DFT results

According to r²SCAN, AgCuVO4 (#82) has a splitting between the top valence band and the next same-spin band of 0.11 eV.
According to r²SCAN, Sr3SeO6 (#148) has an EFG tensor eigenvalue Vzz for Se of -0.026 ×10²¹ V/m², a quadrupole asymmetry parameter for selenium of 0.00, an EFG tensor eigenvalue Vzz for O of 13.9 ×10²¹ V/m², a quadrupole asymmetry parameter for oxygen of 0.13, an abs(CQ) for O of 8.58 MHz and a highest pure quadrupole resonance frequency of oxygen of 2.56 MHz.
According to r2SCAN+rVV10, Ca4Sb2N (#139) has a mean Ca Bader volume of 14.4 Å3, a mean Sb Bader volume of 52.1 Å3 and a mean N Bader volume of 18.7 Å3.
At the r2SCAN+rVV10 level, Sr12P6O (#148) shows an EFG tensor eigenvalue Vzz for P of -1.79 ×10²¹ V/m², a quadrupole asymmetry parameter for phosphorus of 0.90, an EFG tensor eigenvalue Vzz for O of -1.09 ×10²¹ V/m², a quadrupole asymmetry parameter for oxygen of 0.00, an abs(CQ) for O of 0.673 MHz and a highest pure quadrupole resonance frequency of oxygen of 0.202 MHz.
At the r2SCAN+U level, V2O3F3 (#1) shows an electron band mass of 5.20 m_e.
According to r²SCAN, trinickel boride (Ni3B) (#63) has a reflectance at a wavelength of 450 nm of 43 %, a reflectance at a wavelength of 550 nm of 57 %, a reflectance at a wavelength of 633 nm of 63 % and a reflectance at a wavelength of 650 nm of 64 %.
According to r2SCAN shifted to the HSE06 gap, Cu3Ga3SiSe8 (P-4) has a computed offset of the absorption onset above the band gap of 0.04 eV, a direct absorption edge (α = 10 μm⁻¹) of 2.79 eV, an α_dir(589 nm) of 2.3 per μm and an ideal solar cell efficiency for a 0.5 μm thick absorber with direct absorption only of 21.5 %.
At the r2SCAN+U level, Fe2OF3 (#38) shows a NN Fe–O separation of 1.90 Å and a NN Fe–F separation of 1.98 Å.
At the r²SCAN level, GdAu2Si2 (#139) shows a ρλ product along the least favorable axis of 20.6 ×10⁻¹⁶ Ω m².
At the r2SCAN+U level, lepidocrocite (ferric oxyhydroxide) (#63) shows a total magnetic moment per atom of 0.0 μB per atom.
According to HSE06, CaRuVO6 (#163) has a computed Eg^dir of 2.46 eV.
At the HSE06 level, lithium orthotitanate (Li4TiO4) (#63) shows a computed Eg^dir of 6.53 eV and a computed E_gap with SO coupling of 6.46 eV.
At the r2SCAN+rVV10 level, C5H9NO2PbS (#4) shows an average Bader charge of N of -1.17 e, an average Bader charge of H of 0.12 e, an average Bader charge of Pb of 1.23 e, an average Bader charge of C of 0.40 e, an average Bader charge of O of -1.27 e and an average Bader charge of S of -0.57 e.
According to r²SCAN, Zr3NiIr2Zn2In (#38) has a real part of the dielectric function at 633 nm of 5.6 and an imaginary permittivity ε″ at 633 nm of 24.
According to GW (G0W0 from r2SCAN), Y2Zr8O19 (#115) has a computed band gap of 3.9 eV. Experiment gives Zr0.8Y0.2O1.9 (alloy, Fm-3m) an optical gap of 6.0 eV (direct allowed transition fit; aerosol-assisted CVD film, Tauc plot).
According to r²SCAN, MgPd6Bi (P4/mmm) has a D(EF) of 0.52 per eV per atom.
According to r²SCAN, Sr3Sc2O6 (#139) has a rate of change of the band gap with pressure of 14.4 meV/GPa, a computed slope of Eg versus the natural logarithm of volume of -1.62 eV, a computed dE_g^dir/d ln V of -1.62 eV and an inverse volume compressibility of 113 GPa.
At the r2SCAN+rVV10 level, Rb5Sb2Br2 (#64) shows a shortest Sb–Sb distance of 2.79 Å and a NN Rb–Br separation of 3.49 Å.
According to r2SCAN+rVV10, SnSiTe3 (#12) has a cell volume per atom of 34 Å3/atom.
According to r²SCAN, W8Mn (I4/mmm) has a volume magnetization μ0M of 0.19 T and a spin polarization at EF of 32 %.
At the r2SCAN shifted to the HSE06 gap level, Ba2(CN2)F2 (#164) shows a static refractive index n(0) of 1.67, a high-frequency dielectric constant ε∞ of 2.79, a real refractive index (589 nm) of 1.70, a birefringence Δn at long wavelengths of 0.262, a birefringence (λ = 589 nm) of 0.286 and an Abbe no. of 40.
According to r2SCAN+rVV10, C12H20N6O2 (#2) has a ΔHf of -0.2 eV/atom.
At the r²SCAN level, Cs2Zn3NpF12 (#166) shows a NN Zn–F separation of 1.97 Å, a NN Np–F separation of 2.18 Å and a NN Cs–F separation of 3.19 Å.
At the r²SCAN level, Sc8CoNi2 (#12) shows a bulk modulus B of 73 GPa.